Calculated properties

We ran PBEsol, fully quasi-harmonic on FeB-type ThSi and found that its average linear CTE at 300 K from full quasi-harmonic PBEsol calculations is 8.2 10⁻⁶/K.

We ran PBEsol on AlFe₄B₄ (Immm, No. 71) and found that its average linear CTE at 300 K from full quasi-harmonic PBEsol calculations is 6.4 10⁻⁶/K and its fraction of the positive expansion contribution compensated by NTE modes (mode Grüneisen parameter γi < 0) at 300 K, calculated with PBEsol is 4 %.

We ran PBEsol on Ni₂PrAs₂ (P4/nmm, No. 129) and found that its average linear CTE at 300 K from full quasi-harmonic PBEsol calculations is 13.2 10⁻⁶/K and its fraction of the positive expansion contribution compensated by NTE modes (mode Grüneisen parameter γi < 0) at 300 K, calculated with PBEsol is 0.0 %.

We ran PBEsol, fully quasi-harmonic on Pd3Tl2Se2 (R-3m) and found that its average linear CTE at 300 K from full quasi-harmonic PBEsol calculations is 25.0 10⁻⁶/K.

We ran PBEsol on Pd₃NaH (Pm3̄m, No. 221) and found that its average linear CTE at 300 K from full quasi-harmonic PBEsol calculations is 28.7 10⁻⁶/K and its PBEsol percentage of the other modes' thermal expansion cancelled at 300 K by phonons that stiffen on expansion is 0.0 %.

We ran PBEsol on Al₆Zn₂YP₈ (P3m1, No. 156) and found that its average linear CTE at 300 K from full quasi-harmonic PBEsol calculations is 4.8 10⁻⁶/K and its PBEsol percentage of the other modes' thermal expansion cancelled at 300 K by phonons that stiffen on expansion is 24 %.

When Pd2Cd2In (P4/mbm) is calculated with PBEsol, fully quasi-harmonic, the average linear CTE at 300 K from full quasi-harmonic PBEsol calculations is 13.7 10⁻⁶/K.

We ran PBEsol, fully quasi-harmonic on AlB₂ (P6/mmm, No. 191) and found that its average linear CTE at 300 K from full quasi-harmonic PBEsol calculations is 10.1 10⁻⁶/K.

When La4PdTl12 (Im-3m) is calculated with PBEsol, the average linear CTE at 300 K from full quasi-harmonic PBEsol calculations is 22.0 10⁻⁶/K, the PBEsol percentage of the other modes' thermal expansion cancelled at 300 K by phonons that stiffen on expansion is 0.0 % and the mismatch between the PBEsol mean linear thermal expansion coefficient at 300 K and 21 × 10⁻⁶ K⁻¹ is 1.9 10⁻⁶/K.

When Ga₅Au₆Ca₃ (Immm, No. 71) is calculated with PBEsol, the average linear CTE at 300 K from full quasi-harmonic PBEsol calculations is 21.6 10⁻⁶/K, the PBEsol percentage of the other modes' thermal expansion cancelled at 300 K by phonons that stiffen on expansion is 0.0 % and the mismatch between the PBEsol mean linear thermal expansion coefficient at 300 K and 21 × 10⁻⁶ K⁻¹ is 2.3 10⁻⁶/K.

When Ru₂ThP₂ (P3̄m1, No. 164) is calculated with PBEsol, the average linear CTE at 300 K from full quasi-harmonic PBEsol calculations is 5.8 10⁻⁶/K and the PBEsol percentage of the other modes' thermal expansion cancelled at 300 K by phonons that stiffen on expansion is 0.0 %.

We ran PBEsol, fully quasi-harmonic on TlSm (Pm3̄m, No. 221) and found that its average linear CTE at 300 K from full quasi-harmonic PBEsol calculations is 17.1 10⁻⁶/K.

We ran PBEsol on Ag₂YbSi₂ (I4/mmm, No. 139) and found that its average linear CTE at 300 K from full quasi-harmonic PBEsol calculations is 15.3 10⁻⁶/K and its PBEsol percentage of the other modes' thermal expansion cancelled at 300 K by phonons that stiffen on expansion is 0.0 %.

We ran PBEsol, fully quasi-harmonic on B33 NiTi (Cmcm, No. 63) and found that its average linear CTE at 300 K from full quasi-harmonic PBEsol calculations is 10.6 10⁻⁶/K. In the lab, NiTi (phase not stated) shows a linear thermal expansion coefficient of 6.6 10⁻⁶/K (martensite phase).

When HgHo (Pm3̄m, No. 221) is calculated with PBEsol, fully quasi-harmonic, the average linear CTE at 300 K from full quasi-harmonic PBEsol calculations is 14.0 10⁻⁶/K.

We ran PBEsol on Er2NiGa3 (Cm) and found that its average linear CTE at 300 K from full quasi-harmonic PBEsol calculations is 14.6 10⁻⁶/K, its fraction of the positive expansion contribution compensated by NTE modes (mode Grüneisen parameter γi < 0) at 300 K, calculated with PBEsol is 0.0 % and its mismatch between the PBEsol mean linear thermal expansion coefficient at 300 K and 21 × 10⁻⁶ K⁻¹ is 7.5 10⁻⁶/K.

We ran PBEsol on Nd₃GdB₄O₁₂ (Pm, No. 6) and found that its average linear CTE at 300 K from full quasi-harmonic PBEsol calculations is 15.9 10⁻⁶/K and its fraction of the positive expansion contribution compensated by NTE modes (mode Grüneisen parameter γi < 0) at 300 K, calculated with PBEsol is 0.0 %.

We ran PBEsol, fully quasi-harmonic on ScNbGaC (P63mc) and found that its average linear CTE at 300 K from full quasi-harmonic PBEsol calculations is 7.5 10⁻⁶/K.

When Al₄Be₄YP₈ (P3̄m1, No. 164) is calculated with PBEsol, the average linear CTE at 300 K from full quasi-harmonic PBEsol calculations is 4.9 10⁻⁶/K and the PBEsol percentage of the other modes' thermal expansion cancelled at 300 K by phonons that stiffen on expansion is 31 %.

When Cd₂HgLi (Cmcm, No. 63) is calculated with PBEsol, fully quasi-harmonic, the average linear CTE at 300 K from full quasi-harmonic PBEsol calculations is 38.6 10⁻⁶/K.

We ran PBEsol, fully quasi-harmonic on CrTa₂B₂ (P4/mbm, No. 127) and found that its average linear CTE at 300 K from full quasi-harmonic PBEsol calculations is 5.0 10⁻⁶/K.

When AlPmSi (I4₁md, No. 109) is calculated with PBEsol, fully quasi-harmonic, the average linear CTE at 300 K from full quasi-harmonic PBEsol calculations is 10.1 10⁻⁶/K.

We ran PBEsol, fully quasi-harmonic on B1 HoAs and found that its average linear CTE at 300 K from full quasi-harmonic PBEsol calculations is 10.2 10⁻⁶/K.

We ran PBEsol on Pd₅HoGe (P4/mmm, No. 123) and found that its average linear CTE at 300 K from full quasi-harmonic PBEsol calculations is 11.1 10⁻⁶/K and its fraction of the positive expansion contribution compensated by NTE modes (mode Grüneisen parameter γi < 0) at 300 K, calculated with PBEsol is 0.0 %.

We ran PBEsol on Lu2Ni2Zn15 (R-3m) and found that its average linear CTE at 300 K from full quasi-harmonic PBEsol calculations is 21.0 10⁻⁶/K, its PBEsol percentage of the other modes' thermal expansion cancelled at 300 K by phonons that stiffen on expansion is 0.0 % and its mismatch between the PBEsol mean linear thermal expansion coefficient at 300 K and 21 × 10⁻⁶ K⁻¹ is 2.4 10⁻⁶/K.

We ran PBEsol on CuTi₅Sb₃ (P6₃/mcm, No. 193) and found that its average linear CTE at 300 K from full quasi-harmonic PBEsol calculations is 11.1 10⁻⁶/K and its PBEsol percentage of the other modes' thermal expansion cancelled at 300 K by phonons that stiffen on expansion is 0.0 %.

When Co₃GdB₂ (P6/mmm, No. 191) is calculated with PBEsol, the average linear CTE at 300 K from full quasi-harmonic PBEsol calculations is 8.5 10⁻⁶/K and the fraction of the positive expansion contribution compensated by NTE modes (mode Grüneisen parameter γi < 0) at 300 K, calculated with PBEsol is 0.0 %.

We ran PBEsol on Y₂CO (R3̄m, No. 166) and found that its average linear CTE at 300 K from full quasi-harmonic PBEsol calculations is 11.4 10⁻⁶/K, its PBEsol percentage of the other modes' thermal expansion cancelled at 300 K by phonons that stiffen on expansion is 0.0 % and its PBEsol thermal pressure coefficient between 300 and 1000 K is 4.80 MPa/K.

When Ti3B4 (Immm) is calculated with PBEsol, fully quasi-harmonic, the average linear CTE at 300 K from full quasi-harmonic PBEsol calculations is 5.5 10⁻⁶/K.

When Yb2RhCu3 (R-3m) is calculated with PBEsol, fully quasi-harmonic, the average linear CTE at 300 K from full quasi-harmonic PBEsol calculations is 15.3 10⁻⁶/K.

When RhThSi₃ (I4mm, No. 107) is calculated with PBEsol, the average linear CTE at 300 K from full quasi-harmonic PBEsol calculations is 8.3 10⁻⁶/K and the PBEsol percentage of the other modes' thermal expansion cancelled at 300 K by phonons that stiffen on expansion is 0.0 %.

When Be₂NbB₂ (I4/mmm, No. 139) is calculated with PBEsol, the average linear CTE at 300 K from full quasi-harmonic PBEsol calculations is 7.2 10⁻⁶/K and the PBEsol percentage of the other modes' thermal expansion cancelled at 300 K by phonons that stiffen on expansion is 0.0 %.